r2SCAN gives a dilute Rh solute in GdFeO3-type SrRuO3 (remark: it replaces Ru; with a chemical potential of -1.27 eV for the replaced atom) a ΔH_sol (elemental solute reference) of -0.54 eV.
DD-RSH-CAM gives a vacancy on the O sublattice (V_O) in M'-YTaO4 (P2/c) (site 4g at 0.27 0.44 0.99) a (-/2-) level relative to the valence band maximum of 6.13 eV and a (-/2-) level's depth below the conduction band minimum of 0.80 eV.
r2SCAN+U predicts that the (011) surface of MnSeO3 (P21/c) (ending in O over Mn and SeO2) has an O surface-atom displacement along the outward normal, referenced to the slab center of -0.06 Å.
HSE06 predicts that Cl interstitial migration in rhombohedral LaAlO3 (singly positive) has a migration barrier in all three dimensions of 2.02 eV.